Computed values

- (100)-oriented In3N2P surface (space group Imm2), 7.4 Å thick layer: BEEF-vdW (remark: doubtful: it includes the strain energy of another functional's geometry) surface energy γ 0.9 J m-2
- (100)-oriented scheelite-type RbO4I surface, 9.0 Å thick layer: TM (remark: doubtful: it includes the strain energy of another functional's geometry) surface energy γ 0.3 J m-2
- K3H2F (space group Immm), (100) surface, 7.7 Å film: DFT (LDA) (remark: doubtful: it includes the strain energy of another functional's geometry) surface energy γ 0.5 J m-2
- (001)-oriented Ti3B3N surface (space group Cmcm), 7.5 Å thick layer: HISS (remark: doubtful: it includes the strain energy of another functional's geometry) surface energy γ 3.6 J m-2
- (100)-oriented HfVGa surface (space group P4/nmm), 3.7 Å thick layer: DFT (PBEsol) surface energy γ 2.3 J m-2
- (010)-oriented La6NO5 surface (space group C2/m), 10.9 Å thick layer: hybrid DFT (HSE06) (remark: doubtful: it includes the strain energy of another functional's geometry) surface energy γ 1.2 J m-2
- LaNiCuSi2 (space group P4/nmm), (100) surface, 6.1 Å film: DFT (LDA) (remark: doubtful: it includes the strain energy of another functional's geometry) surface energy γ 1.7 J m-2
- (110)-oriented Y3Pt2Si3 surface (space group Cmcm), 7.8 Å thick layer: DFT (PBEsol) surface energy γ 1.8 J m-2
- K2Na2HgAs2 (space group R-3m), (11-20) surface, 8.0 Å film: DFT (PBEsol) surface energy γ 0.3 J m-2
- (110)-oriented Ti5WCo4 surface (space group P4/mmm), 8.5 Å thick layer: hybrid DFT (HSE06) (remark: doubtful: it includes the strain energy of another functional's geometry) surface energy γ 2.1 J m-2
- (10-10)-oriented Ba2Al surface (space group P-62m), 7.6 Å thick layer: DFT (r2SCAN) surface energy γ 0.4 J m-2
- (11-20)-oriented BeCd4SSe4 surface (space group R3m), 8.2 Å thick layer: r2SCAN+D3(BJ) (remark: doubtful: it includes the strain energy of another functional's geometry) surface energy γ 0.4 J m-2
- (110)-oriented Sc2FePt surface (space group P4/mmm), 9.0 Å thick layer: PBEsol+SOC (remark: doubtful: it includes the strain energy of another functional's geometry) surface energy γ 1.8 J m-2
- (100)-oriented GaB2P3 surface (space group Imm2), 10.1 Å thick layer: SevenNet-l3i5 (machine-learned potential) surface energy γ 1.0 J m-2
- Y4CuIn (space group P21/m), (010) surface, 3.5 Å film: hybrid DFT (HSE06) (remark: doubtful: it includes the strain energy of another functional's geometry) surface energy γ 1.2 J m-2
- (010)-oriented ordered Mg0.2Zn0.8Se0.8Te0.2 surface (space group Imm2), 8.2 Å thick layer: SevenNet-0 (machine-learned potential) surface energy γ 0.3 J m-2
- (100)-oriented WRhPt surface (space group I4mm), 4.1 Å thick layer: MS-PBEl (remark: doubtful: it includes the strain energy of another functional's geometry) surface energy γ 2.8 J m-2
- (10-11)-oriented Ta7Ir6 surface (space group R-3m), 8.9 Å thick layer: r2SCAN+SOC (remark: doubtful: it includes the strain energy of another functional's geometry) surface energy γ 3.0 J m-2
- (110)-oriented Cd2Mn3O8 surface (space group C2/m), 5.0 Å thick layer: PET-OMat-S (machine-learned potential) (remark: not the ground state) surface energy γ 1.0 J m-2
- (10-10)-oriented Mg3PdAl3Ge2 surface (space group P-62m), 5.8 Å thick layer: hybrid DFT (HSE06) (remark: doubtful: it includes the strain energy of another functional's geometry) surface energy γ 1.0 J m-2
- AgInS2 (space group Pna21), (100) surface, 7.0 Å film: DFT (r2SCAN) surface energy γ 0.4 J m-2
- WP2 (space group C2/m), (010) surface, 6.3 Å film: DFT (r2SCAN) surface energy γ 1.9 J m-2
- Sb5Se8 (space group F-43m), (001) surface, 11.7 Å film: MACE-MPA-0 (machine-learned potential) surface energy γ 0.1 J m-2
- (110)-oriented ordered IrIn0.2Ga0.8 surface (space group P4/mmm), 6.3 Å thick layer: DFT (r2SCAN) surface energy γ 1.6 J m-2
- (110)-oriented TiW8 surface (space group I4/mmm), 20.1 Å thick layer: DFT (PBEsol) surface energy γ 3.5 J m-2
- (100)-oriented CaPdPtGe2 surface (space group P4/nmm), 6.5 Å thick layer: DFT (LDA) (remark: doubtful: it includes the strain energy of another functional's geometry) surface energy γ 1.3 J m-2
- (100)-oriented CaPtAl surface (space group P4/nmm), 6.3 Å thick layer: hybrid DFT (HSE06) (remark: doubtful: it includes the strain energy of another functional's geometry) surface energy γ 1.1 J m-2
- Ti3In (space group Pm-3m), (111) surface, 7.1 Å film: r2SCAN+SOC surface energy γ 1.8 J m-2
- (010)-oriented CsRbPdSe2 surface (space group Imm2), 19.0 Å thick layer: DFT (r2SCAN) surface energy γ 0.4 J m-2
- (11-20)-oriented CdSnAsSb surface (space group R3m), 4.4 Å thick layer: DFT (r2SCAN) surface energy γ 0.4 J m-2
- (100)-oriented BaVN3 surface (space group Cmcm), 6.4 Å thick layer: DFT (r2SCAN) (remark: doubtful: it includes the strain energy of another functional's geometry) surface energy γ 1.4 J m-2
- calcium pyroniobate (Ca2Nb2O7) (space group C2/m), (110) face, 16.4 Å thick layer: r2SCAN+rVV10 surface energy γ 0.9 J m-2